Calculated properties

r2SCAN+rVV10 gives cubic MgAg (110) grown on cubic CdF2 (111) a minimum atom–atom distance between film and substrate of 1.93 Å and a dipole-induced potential shift at the interface of -0.407 eV.
r2SCAN with HSE06 band edges gives CoSi in contact with Si (111) a Schottky barrier height for electrons of 0.517 eV and a Schottky barrier height for holes of 0.602 eV. Experimentally, CoSi on Si has a Schottky barrier for electrons of 0.68 eV and a Schottky barrier for holes of 0.38 eV (p-type).
r2SCAN+rVV10 gives P42/mnm MoO2(100) on Fd-3m C(110) a minimum atom–atom distance between film and substrate of 1.39 Å.
r2SCAN+rVV10 predicts that cubic BaS (100) grown on cubic FeSi (100), fit 3 has a work of separation of 0.907 J m-2, a minimum atom–atom distance between film and substrate of 2.41 Å and a dipole-induced potential shift at the interface of -2.06 eV.
r2SCAN gives amorphous SiO2/HfO2 with an oxide layer of 75% Nb and 25% Dy (remark: a learned potential made the glass) an increase in total thickness (Δd) of 3.14 Å and a formation energy per cation from the crystalline oxide of -0.098 eV.
r2SCAN+rVV10 with HSE06 band edges predicts that the zircon-type ZrSiO4 (100)–Co (0001) interface has a Schottky barrier height for electrons of 2.04 eV.
r2SCAN+rVV10 with HSE06 band edges predicts that the face-centered cubic Au (110)/monoclinic Ga2O3 (100) interface, fit 2 (remark: this method failed a lab check: a barrier's change between two metals on one substrate) has a Schottky barrier height for electrons of 0.669 eV and a Schottky barrier height for holes of 3.50 eV. Experiment gives Au on Ga2O3 (β) a Schottky barrier for electrons of 1.38 eV (I-V).
r2SCAN+rVV10 with HSE06 band edges gives cubic SiC2N4 (111) covered by tetragonal InPS4 (100) a valence band offset ΔE_v (positive if lower in SiC2N4) of 0.427 eV and a conduction band offset ΔE_c (positive if lower in SiC2N4) of -1.67 eV.
r2SCAN+rVV10 with HSE06 band edges predicts that cubic KBr (110) covered by cubic BaO (100) has a valence band offset ΔE_v (positive if lower in KBr) of 1.87 eV and a conduction band offset ΔE_c (positive if lower in KBr) of -0.422 eV.
r2SCAN gives a (111)-oriented BeGa4GeP8SnZn surface (P-42m) (remark: may be polar) a γ_surf of 1.10 J m-2.
r2SCAN+rVV10 predicts that hexagonal LaGa2 (0001) grown on α-BaCu2Se2 (101) has a minimum atom–atom distance between film and substrate of 2.85 Å and a dipole-induced potential shift at the interface of -0.636 eV.
r2SCAN predicts that CoNi7Si8 (P-1) has a crystallographic density D_x of 6.08 g/cm³, an energy relative to competing phases of 2 meV/atom, a cohesive energy of the solid of 5.14 eV/atom and a D(E_F) of 0.24 per eV per atom.
r2SCAN+rVV10 with HSE06 band edges predicts that chalcopyrite CuAlTe2 (110) covered by cubic CaSe (100), fit 2 has a valence band offset ΔE_v (positive if lower in CuAlTe2) of -1.33 eV and a conduction band offset ΔE_c (positive if lower in CuAlTe2) of -0.599 eV.
r2SCAN+rVV10 gives Fm-3m LiCl(100) on Fm-3m ZrO2(111) a work of separation of 0.413 J m-2, a minimum atom–atom distance between film and substrate of 1.95 Å and a dipole-induced potential shift at the interface of 0.0101 eV.
r2SCAN gives Ba2Mn3O2Sb2 (I4/mmm) a formation energy of -1.50 eV/atom.
r2SCAN+rVV10 predicts that orthorhombic Ru5Si3 (010) grown on B1 MgO (100) has a minimum atom–atom distance between film and substrate of 1.83 Å and a dipole-induced potential shift at the interface of 1.84 eV.
r2SCAN+rVV10 with HSE06 band edges predicts that the zircon-type ZrSiO4 (101)–Mo (110) interface has a Schottky barrier height for electrons of 2.23 eV.
r2SCAN+rVV10 with HSE06 band edges gives hexagonal GaS (0001) covered by hexagonal WS2 (0001) a valence band offset ΔE_v (positive if lower in GaS) of 0.765 eV and a conduction band offset ΔE_c (positive if lower in GaS) of -0.00910 eV.
r2SCAN+rVV10 with HSE06 band edges predicts that cubic InP (110) covered by ReO3-type ScF3 (110) has a valence band offset ΔE_v (positive if lower in InP) of -5.54 eV and a conduction band offset ΔE_c (positive if lower in InP) of 1.87 eV.
r2SCAN+rVV10 gives hexagonal Ru (0001) grown on hexagonal BeO (11-20), fit 4 (remark: this method failed a lab check: work of separation) a work of separation of 0.925 J m-2.
r2SCAN+rVV10 predicts that hexagonal MoN (11-20) grown on hexagonal Ti (0001) has a work of separation of 5.57 J m-2, a minimum atom–atom distance between film and substrate of 2.11 Å and a ΔΦ (MoN relative to Ti) of -0.606 eV.
r2SCAN+rVV10 with HSE06 band edges predicts that the cubic TbHg (110)/cubic GaP (110) interface (remark: this method failed a lab check: a barrier's change between two metals on one substrate; 4f levels left out) has a Schottky barrier height for electrons of 1.01 eV and a Schottky barrier height for holes of 1.21 eV.
r2SCAN+rVV10 with HSE06 band edges predicts that monoclinic Ba2TiO4 (010) covered by chalcopyrite MgGeAs2 (100) has a valence band offset ΔE_v (positive if lower in Ba2TiO4) of 2.55 eV and a conduction band offset ΔE_c (positive if lower in Ba2TiO4) of -1.70 eV.
r2SCAN+rVV10 with HSE06 band edges gives Fm-3m MgO(100) on P-42m AgIn5Se8(001) a valence band offset ΔE_v (positive if lower in AgIn5Se8) of -0.515 eV and a conduction band offset ΔE_c (positive if lower in AgIn5Se8) of 5.00 eV.